compound  system  method  remark  highest energy on the proposed pathway, relative to the vapour-phase reactant [eV]
elementary step Al(CH3)2Cl* → Al(CH3)2* + Cl* on IrAl(110) (Al/Ir termination, PF3 precoverage 2.9 nm⁻²)  A = 1.02 nm²  rev-vdW-DF2  this method missed its lab check on clean surfaces' barriers; no saddle was found on the path  -1.24